Calculated properties

| Compound | Symmetry | Case | Functional | Remark | Result |
|---|---|---|---|---|---|
| MgGeO3 ilmenite | - | ε_[1-100] = -0.5%, uniaxial | AM05 | doubtful | mh* (harmonic average over directions) 1.862 m_e |
| Ti2ZrPb3O9 | P4/mmm | - | PBEsol | - | mh* (harmonic average over directions) 0.422 m_e |
| P4SO6 | P21/c | at 2 GPa | LDA | - | mh* (harmonic average over directions) 0.748 m_e |
| Sr2Te3 | P-1 | fixed Sr2Se3 cell | MGGAC | doubtful | mh* (harmonic average over directions) 0.242 m_e |
| 1T-HfS2 | - | under uniaxial strain of +2% in the [0001] direction, other dimensions fixed | TASK | - | mh* (harmonic average over directions) 0.418 m_e |
| B6As5Sb | Pm | (100) plane strained biaxially by -1% | GLLB-SC | - | mh* (harmonic average over directions) 0.243 m_e |
| GaTlZnSe2Te2 | C2 | - | r2SCAN | - | mh* (harmonic average over directions) 0.227 m_e; Hill-averaged shear modulus GH 18.50 GPa; isotropic Young's modulus in the Voigt–Reuss–Hill (VRH) scheme 46.78 GPa; isotropic Poisson ratio (VRH) 0.264; longitudinal wave speed cL in a polycrystal 3.106 km/s |
| NiBaO3 | P6_3mc | (10-10) plane strained biaxially by -1% | r2SCAN | - | mh* (harmonic average over directions) 2.047 m_e |
| rhombohedral FeBiO3 | R3c | (11-20) plane strained biaxially by +1% | HSE06 | doubtful | mh* (harmonic average over directions) 1.861 m_e |
| ordered Mg0.25Hg0.75S | P-43m | - | BLYP | doubtful: the gap is so narrow that the bands may be inverted | mh* (harmonic average over directions) 0.114 m_e |
| FePSe | P2_1/c | ε_[001] = +1.5%, uniaxial | r2SCAN | doubtful: the gap is so narrow that the bands may be inverted | mh* (harmonic average over directions) 1.070 m_e |
| AgRuF6 | P-31c | at a pressure of 20 GPa | r2SCAN | doubtful | mh* (harmonic average over directions) 0.911 m_e |
| As2SSe2 | C2/m | at 0.5 GPa | LDA | - | mh* (harmonic average over directions) 0.432 m_e |
| Zn3Cd3S2Te4 | Pm | - | r2SCAN | - | mh* (harmonic average over directions) 0.246 m_e |
| VNb2TaO10 | Cm | at a pressure of 8 GPa | r2SCAN | - | mh* (harmonic average over directions) 1.759 m_e |
| C4H5IN2O | P-1 | -4.5% biaxial strain in the (010) plane, other dimensions held | rVV10 | - | mh* (harmonic average over directions) 2.493 m_e; E_strain 6.838 meV per atom; average in-plane stress (σxx + σyy)/2 (tensile > 0) -2.443 GPa |
| CaMgPH | R-3m | +2% biaxial strain in the (0001) plane | PBEsol | - | mh* (harmonic average over directions) 0.375 m_e; E_strain 5.473 meV per atom; average in-plane stress (σxx + σyy)/2 (tensile > 0) 2.423 GPa |
| Ga3AlS4I4 | Cm | - | r2SCAN+D3(BJ) | - | mh* (harmonic average over directions) 0.790 m_e |
| CdMgLi2Sb2 | P-4m2 | fixed Li2MgCdBi2 cell | rMGGAC | - | mh* (harmonic average over directions) 0.271 m_e |
| BiTiBaNaO6 | F-43m | - | r2SCAN | doubtful | mh* (harmonic average over directions) 1.333 m_e |
| Ga3BP4 | I-42m | - | PBEsol | - | mh* (harmonic average over directions) 0.251 m_e |
| In2LiS3I | Cm | fixed LiIn2Se3I cell | r2SCAN | doubtful | mh* (harmonic average over directions) 1.161 m_e |
| ordered WTe0.25S1.75 | R3m | - | GFN1-xTB (tight binding) | doubtful: it relaxed to a cell whose proportions differ from the given one's by over 8% | mh* (harmonic average over directions) 0.457 m_e |
| ZrMgLiNaSe4 | P2/m | under uniaxial strain of -1.5% in the [100] direction, other dimensions fixed | PBEsol | - | mh* (harmonic average over directions) 0.395 m_e; E_strain 1.447 meV per atom; stress along the uniaxial loading direction (positive for tension) -1.413 GPa |